model SiOCH: methylated a-SiO2, 2.8 Si-CH3 nm⁻², 1.4 OH nm⁻², reaction O-H* + Hf(NMe2)4 → O-Hf(NMe2)3* + HNMe2 (Hf(NMe2)4 = tetrakis(dimethylamido)hafnium) at a full inhibitor layer of (dimethylamino)trimethylsilane (bound by SiMe3(NMe2) + H* → SiC3H9* + C2H7N; 0.7 per nm²), A = 1.45 nm², P = 10 Pa | transition-state theory on optB88-vdW//r²SCAN+rVV10 (remark: not checked against measurements; one patch of a glass that a learned potential made; the slab may have a lower form; with estimated vibrations) | Arrhenius activation energy of desorption of the gaseous product (250 °C): 0.53 eV | log10 of the rate constant of desorption of the gaseous product in s⁻¹ (250 °C): 12.6